Calculations on BaPtSi3 (space group #107) (-3% biaxial strain in the (001) plane) with GGA-PBEsol yield a V/N of 18.4 Å^3/atom. Calculations on CoPt4Fe3 (space group #139) with GGA-PBEsol (remark: not the ground state; doubtful) yield a Voigt–Reuss–Hill shear modulus of 114.2 GPa, a Hill Young's modulus E_H of 295.8 GPa, a highest Gamma-point phonon wavenumber of the calculated cell of 270.6 cm-1, an isotropic Poisson ratio (VRH) of 0.294, an aggregate compressional wave velocity V_P of 4.996 km s⁻¹ and a transverse acoustic velocity v_T in polycrystalline form of 2.696 km s⁻¹. Calculations on Ag5Si (space group #12) with GGA-PBEsol yield a heat of formation of 0.06 eV atom⁻¹. With PET-OMat-S (machine-learned potential), we obtain for Al7P6Sb (space group #160) a C44 of 38.51 GPa, an isotropic Poisson ratio (VRH) of 0.263, an empirically estimated Vickers hardness of 6.385 GPa, an aggregate compressional wave velocity V_P of 7.000 km s⁻¹, a transverse acoustic velocity v_T in polycrystalline form of 3.973 km s⁻¹ and a θ_D from elastic constants of 469.5 K.